First-principles data

* orthorhombic zirconium tritelluride [Pmmn, #59]: r2SCAN+D4 net magnetization 0.00 μB per atom
* ZnCN2 [P42/mmc]: r2SCAN net magnetization 0.00 μB per atom
* trigonal Be2Al7C [P-3m1, #164]: r2SCAN net magnetization 0.00 μB per atom
* RbTl4Te3 [P4/mmm]: r2SCAN+rVV10 net magnetization 0.00 μB per atom
* monoclinic AgBi5Te8 [C2/m, #12]: r2SCAN+rVV10 net magnetization 0.00 μB per atom
* orthorhombic Na2PtAs2 [Cmcm, #63]: r2SCAN+rVV10 net magnetization 0.00 μB per atom
* Ca2Rh2Zn [C2/c]: r2SCAN net magnetization 0.00 μB per atom
* monoclinic Bi2InAlSe6 [Pm, #6]: optB86b-vdW net magnetization 0.00 μB per atom
* orthorhombic RbAc2CuTeS3 [Cmcm, #63]: r2SCAN net magnetization 0.00 μB per atom
* NaSnN [P63mc]: rev-vdW-DF2 net magnetization 0.00 μB per atom
* rhombohedral LiAsTe2 [R-3m, #166]: r2SCAN+rVV10 net magnetization 0.00 μB per atom
* trigonal NaSrBiF6 [P3, #143]: LDA net magnetization 0.00 μB per atom
* hexagonal YHg2 [P6/mmm, #191]: r2SCAN net magnetization 0.08 μB per atom
* monoclinic RbBrCl4 [C2/m, #12]: r2SCAN+rVV10 net magnetization 0.00 μB per atom
* monoclinic PbBeGeO4 [Cm, #8]: r2SCAN net magnetization 0.00 μB per atom
* ScTi2B4C [R-3m]: PBEsol net magnetization 0.00 μB per atom
* orthorhombic NaCa2AgSb2 [Pmn21, #31]: HSE06 net magnetization 0.00 μB per atom
* orthorhombic calcium arsenide [Pbcn, #60]: r2SCAN net magnetization 0.00 μB per atom
* monoclinic zirconium(IV) chloride [C2/m, #12]: r2SCAN+rVV10 net magnetization 0.00 μB per atom
* NaLi2TlCl6 [C2/m]: r2SCAN+rVV10 net magnetization 0.00 μB per atom
* monoclinic MgGa2Ge2O8 [P21, #4]: r2SCAN net magnetization 0.00 μB per atom
* Rb2TiMo3O12 [R32]: r2SCAN net magnetization 0.00 μB per atom
* monoclinic CsCo2NbS6 [C2, #5]: r2SCAN net magnetization 0.00 μB per atom
* trigonal Li4Cd5V8O27 [P3, #143]: r2SCAN net magnetization 0.00 μB per atom
* orthorhombic SiB2N3 [Imm2, #44]: r2SCAN net magnetization 0.00 μB per atom
* Rb2AuCl6 [Cmmm]: rev-vdW-DF2 net magnetization 0.00 μB per atom
* PdPtTe3 [R-3m]: vdW-DF-cx net magnetization 0.00 μB per atom
* orthorhombic molybdenum diphosphide [Cmc21, #36]: r2SCAN net magnetization 0.00 μB per atom
* trigonal CaMg6ZrB4 [P3m1, #156]: r2SCAN net magnetization 0.00 μB per atom
* cubic Cs2Sr2(CO3)3 [I213, #199]: PBEsol net magnetization 0.00 μB per atom
* monoclinic BiTaMo2S6 [C2/m, #12]: optB86b-vdW net magnetization 0.00 μB per atom
* hexagonal TiVB [P-62m, #189]: r2SCAN net magnetization 0.00 μB per atom